Simulation summary

r²SCAN gives Li substituting for Cu (4-fold site) in Y2Cu3GaGe4 (C222) (1 in 9) a cell parameter a of 5.780 Å, a b of 5.801 Å, a c of 10.39 Å, a ⟨d_NN⟩ (dopant site, 4-fold coordination) of 2.553 Å and a relative change in volume per atom of 0.641 %.
sX-LDA predicts that V_{Sb}⁰ (site 7 of 7) in gallium aluminum antimonide (GaAl6Sb7) (R3m, No. 160) (cell size N_atoms = 42) has a calculated E_LUMO − E_HOMO of 0.000 eV.